compound & space group & method & remark & ΔH$_{mix}$ relative to Sr$_2$CaSbBr$_3$ (P4/mmm) and Sr$_2$CaSbCl$_3$ (P4/mmm) [meV/atom] \\
\hline
Sr$_2$CaSbBrCl$_2$ & P4/mmm & HISS & doubtful: it includes the strain energy of another functional's geometry & 0.248 \\